First-principles data

With r2SCAN+U, we obtain for BaCoSiO4 (P63) a magnetization M of 0.0 μB/atom.
Calculations on Cu2GdLiP2 (No. 164) with r2SCAN meta-GGA yield a magnetization M of 1.2 μB/atom.
Calculations on BaCeTcN4 (P21/m) with r2SCAN meta-GGA yield a magnetization M of 0.0 μB/atom.
Calculations on Al3PdY3 (No. 12) with r2SCAN meta-GGA yield a magnetization M of 0.1 μB/atom.
Calculations on F8Mn2Ti (No. 12) with r2SCAN+U yield a magnetization M of 0.0 μB/atom.
With r2SCAN meta-GGA, we obtain for Ti3VAl2N2 (P3m1) a magnetization M of 0.0 μB/atom.
With r2SCAN+U, we obtain for MgNiO4Si olivine a magnetization M of 0.0 μB/atom.
Calculations on CrRh3Zn2 (No. 65) with r2SCAN meta-GGA yield a magnetization M of 0.0 μB/atom.